Calculated properties

r2SCAN+rVV10 gives PbBi2Te3Se (Pm) an electron effective mass m* of 0.15 m_0.